Computed values

- BeCuS2 in P-4m2: GAM mean atomic volume 16.6 Å3/atom
- Ta3Ru2Al in P4/mmm, (110) surface, 4.2 Å film: PBEsol N(E) within ~0.2 eV of E_F 1.057 states/eV per atom
- Hf2Nb2WC5 in R3m, germanium substitutional on carbon (GeC) (next to 6 Hf), 1/20 substitution: LDA N(E) within ~0.4 eV of E_F 0.295 states/eV per atom
- K2LiGaAs2(110) in Cmce, film 14.4 angstroms in thickness: HSE06 ionization energy 3.70 eV
- RbAgC2 in P4/mmm: PBEsol formation energy from the elements 0.43 eV/atom
- Ba2LuInO5 in Cm: HSE06 average distance from Lu to its 5 nearest neighbors 2.180 angstrom, average distance from In to its 5 nearest neighbors 2.153 angstrom
- LaAuZn2 in Cmcm: r2SCAN+D3(BJ)-ATM N(E) within ~0.2 eV of E_F 0.590 states/eV per atom
- InAuNiSn(010) in C2/m, film 8.3 angstroms in thickness: HSE06 (remark: doubtful: it includes the strain energy of another functional's geometry) E_surf 0.99 J/m^2
- MgBeSe2(010) in Cm, film 9.6 angstroms in thickness: r2SCAN+D3(BJ)-ATM computed E_g^dir 3.335 eV
- Ag12Al5Ga in P-62m: HSE12s computed E_g 0.00 eV
- Cu6Ru6Nb3Ir in P3m1: PET-OMat-S (machine-learned potential) formation energy from the elements 0.01 eV/atom
- InAl8 in I4/mmm: r2SCAN N(E) within ~0.2 eV of E_F 0.401 states/eV per atom